Simulation summary

According to DFT (PBEsol), monoclinic Si2GeO6 in No. 5 (+0.75% biaxial strain in the (001) plane) has an electron effective mass of 0.53 m_e.
At the PBE+D3(BJ) level, LiAlSe2 in R-3m shows an electron effective mass of 0.41 m_e.
At the DFT (LDA) level, monoclinic MgCdZnO3 in No. 8 (+1.5% biaxial strain in the (001) plane) shows an electron effective mass of 0.16 m_e.
According to DFT (PBE), Zn2SnGeO6 in R3 has an electron effective mass of 0.18 m_e.
According to GLLB-SC, zabuyelite (lithium carbonate) (-1.5% biaxial strain in the (100) plane) has an electron effective mass of 2.71 m_e.
At the DFT (PBEsol) level, rhombohedral La2YAlO6 in No. 148 (remark: doubtful) shows an electron effective mass of 2.55 m_e.
At the DFT (r2SCAN) level, gamma-HMnO2 (+0.75% shear strain between [100] and [010]) shows an electron effective mass of 1.56 m_e.
According to revPBE+D3(BJ), trigonal Al4SeS3 in No. 156 (on the lattice of Ga4SeS3) has an electron effective mass of 0.46 m_e.
According to DFT (r2SCAN), ilmenite-type LiNbO3 in R-3 (remark: doubtful) has an electron effective mass of 2.60 m_e.
At the LDA (VWN) level, tetragonal MgZnO2 in No. 123 shows an electron effective mass of 0.25 m_e.
At the DFT (PBE) level, orthorhombic ScPb2AsO6 in No. 44 (remark: doubtful) shows an electron effective mass of 0.54 m_e.
According to DFT (r2SCAN), trigonal In4YSc3N8 in No. 156 has an electron effective mass of 0.22 m_e.
According to DFT (r2SCAN), LaTaO4 in P2/c (+1% uniaxial strain along [001]) has an electron effective mass of 1.66 m_e.
According to DFT (PBEsol), Ba2SrTi3O9 in P4mm (+0.8% biaxial strain in the (001) plane) has an electron effective mass of 0.58 m_e.
At the MS2 level, Ag3SBr in R32 shows an electron effective mass of 0.20 m_e.
At the rev-vdW-DF2 level, monoclinic W4S3Se4Te in No. 8 (+0.8% uniaxial strain along [010]) (remark: doubtful) shows an electron effective mass of 0.56 m_e.
At the vdW-DF-C09 level, orthorhombic WMo3S8 in No. 44 (-1% biaxial strain in the (010) plane) (remark: doubtful) shows an electron effective mass of 0.53 m_e.
According to DFT (r2SCAN), tetragonal Al2BiAs in No. 115 has an electron effective mass of 0.07 m_e.
At the mBJ level, InAl4N5 in R-3m (-2.25% biaxial strain in the (0001) plane) (remark: doubtful) shows an electron effective mass of 0.54 m_e.
According to DFT (PBE), rhombohedral GeSi6C7 in No. 160 (on the lattice of SnSi6C7) has an electron effective mass of 0.41 m_e.
At the DFT (PBEsol) level, trigonal Ga3P2As in No. 156 (+3.6% shear strain between [1-100] and [0001]) shows an electron effective mass of 0.18 m_e.
According to DFT (PBEsol), orthorhombic Ga4AlAs5 in No. 44 (-0.75% uniaxial strain along [100]) has an electron effective mass of 0.04 m_e.
According to DFT (PBEsol), ScAlGaN3 in P3m1 has an electron effective mass of 0.46 m_e.
At the DFT (PBEsol) level, triclinic Li2BiPF12 in No. 2 shows an electron effective mass of 1.96 m_e.